| Formula | Case | Theory | Remark | Result |
|---|---|---|---|---|
| gaseous BCl(OH)⁺ | singlet, cation of: chloro(hydroxo)boron | ωB97X-D3(BJ) | - | vibrational wavenumber in the harmonic approximation (mode 1 out of 6, lowest first) 365 cm⁻¹; vibrational wavenumber in the harmonic approximation (mode 2 out of 6, lowest first) 398 cm⁻¹; vibrational wavenumber in the harmonic approximation (mode 3 out of 6, lowest first) 473 cm⁻¹; vibrational wavenumber in the harmonic approximation (mode 4 out of 6, lowest first) 754 cm⁻¹; vibrational wavenumber in the harmonic approximation (mode 5 out of 6, lowest first) 1891 cm⁻¹; vibrational wavenumber in the harmonic approximation (mode 6 out of 6, lowest first) 3808 cm⁻¹ |
| anatase-phase TiO2 | (001) film at 50% of the full misfit strain on LaNiO3, space group I41/amd | LDA | not checked against measurements | ΔE_strain relative to the unstrained structure 0.3 meV per formula unit; average in-plane normal stress (positive in tension) 0.7 GPa; applied in-plane strain ε∥ (biaxial, tensile > 0) 0.22 % |
| one Sb atom on suspended graphene with a V2 defect whose 4 dangling-bond atoms are exchanged alternately for N and O | adatom at its binding site | r2SCAN+rVV10 | - | QB(Sb) 1.64 e; local magnetic moment on the Sb atom from Hirshfeld partitioning 0.00 μB; total magnetisation 0 μB; minimum Sb–O separation 2.05 Å; minimum Sb–C separation 2.17 Å; minimum Sb–N separation 2.26 Å |
| an isolated pair of neutral Ni and Ga atoms | lowest electronic state found, head-on collision, by centre-of-mass energy | scalar-relativistic Hartree-Fock | not checked against measurements | minimum approach distance at an energy of 3 eV 1.872 Å; minimum approach distance at an energy of 10 eV 1.531 Å; minimum approach distance at an energy of 30 eV 1.263 Å; minimum approach distance at an energy of 100 eV 0.997 Å; minimum approach distance at an energy of 300 eV 0.773 Å; minimum approach distance at an energy of 1000 eV 0.546 Å |
| diamond cubic Si | O–N complex (O_i–N_i), charge 0, spin 1/2, about Cs symmetry, nucleus: Si with 4 Si at 2.36 to 2.43 Å, 5.63 Å from the atom with the most spin | HSE06 | this charge is never the stable one | atomic spin population (Voronoi partitioning) 0.053 electrons; PAW-sphere s spin population of the atom 0.010 electrons; atomic p spin population ρp (PAW sphere) 0.018 electrons |
| bond scission of adsorbed CH3CH2CH2C that gives CH3CH2CHC* and H* on ruthenium (10-15) | - | optB88-vdW//rev-vdW-DF2 | the same calculation in rev-vdW-DF2 missed its lab check | transition-state energy relative to the adsorbed reactant 0.50 eV |
| amorphous 4:1:1 indium-gallium-zinc oxide | In atom (bonded to 5 O; to 6 O without the defect; 2.15 Å from the defect) at an O vacancy (charge 0; the missing O was bonded to 3 In and 1 Zn; nearest metals Zn at 1.9 Å, In at 2.0 Å, In at 2.1 Å, In at 2.3 Å and In at 3.7 Å) | r2SCAN | such values missed their lab check, which had only other elements; a learned potential made the glass; it may ionize in a larger cell | QCC C_Q for In-115 164 MHz; electric field gradient asymmetry parameter 0.89 |
| Sn-substituted perovskite CaTiO3 (6 Sn on Ti sites per 8 formula units) | one special quasirandom structure, stress-free geometry, space group P21, pseudocubic a ≤ b ≤ c, mechanically clamped single domain at 0 K | PBEsol | the same calculation in r2SCAN+rVV10 missed its lab check; r2SCAN+rVV10 overestimates undoped CaTiO3's permittivity | mean static relative permittivity 23.6; static dielectric constant ε0 in the a direction 21.0; b-axis static dielectric constant 28.4; εc(0) 21.4 |